Calculations on the Co-Cu compound Co4Cu3 [I4/mmm] with EAM (force field) yield a volume of 11.4 Å³/atom. Calculations on the Cu-In-Bi compound CuIn2Bi [R3m] (-1.2% biaxial strain parallel to (0001)) with HSE06 hybrid DFT yield a density of states within about 0.2 eV of the Fermi level of 0.366 states/eV per atom and a mean Fermi velocity of 10.47 10⁵ m/s. With DFT (PBEsol), we obtain for Ca4As2HBr [R-3m] (R-3m ordering, 20% unlike pairs) (remark: doubtful: the cell's symmetry or starting geometry may have kept it from a lower structure) a formation energy of -1.00 eV/atom. With DFT (PBEsol), we obtain for the W-Co-Pt-Ni compound W6CoPtNi4 [Amm2] a volume of 13.3 Å³/atom.